r²SCAN+U predicts that KCr(CO3)(PO4) (P21, no. 4) has a V/N of 13.0 Å³/atom.
r²SCAN+rVV10 predicts that C16H16Cl2GaNO3 (P-1, no. 2) has a V/N of 10.1 Å³/atom.
DFT-r2SCAN predicts that BaMgAg2Au (Imm2, no. 44) has a V/N of 24.9 Å³/atom.
DFT-r2SCAN predicts that LaFeNiP2 (I-4m2, no. 119) has a V/N of 16.5 Å³/atom.
DFT-r2SCAN gives Hf6PdTe2 (P-62m, no. 189) a V/N of 21.1 Å³/atom.
DFT-r2SCAN predicts that Co2HfGa (P4/mmm, no. 123) has a V/N of 13.6 Å³/atom.
DFT-r2SCAN predicts that AgZn2 (C2/m) has a V/N of 15.1 Å³/atom.
DFT-r2SCAN predicts that Ca6PN2Br3 (C2/m) has a V/N of 22.5 Å³/atom.
r²SCAN+rVV10 predicts that La2SnP (Cmcm, no. 63) has a V/N of 29.9 Å³/atom.
DFT-r2SCAN predicts that MgTiZn2 (P4/mmm) has a V/N of 16.0 Å³/atom.
DFT-r2SCAN gives La2Ni2Zn (P4/mbm, no. 127) a V/N of 21.1 Å³/atom.
DFT-r2SCAN predicts that BaYSn2 (P4/mmm) has a V/N of 32.1 Å³/atom.
DFT-r2SCAN gives Ni5Pt2GaSi2 (P4/mbm) a V/N of 12.1 Å³/atom.
DFT-r2SCAN predicts that L10 NiCu (P4/mmm) has a V/N of 10.9 Å³/atom.
DFT-r2SCAN predicts that Hf5Mn4Pt (P4/mmm) has a V/N of 16.8 Å³/atom.
DFT-r2SCAN predicts that Y2CSe (R3m, no. 160) has a V/N of 20.3 Å³/atom.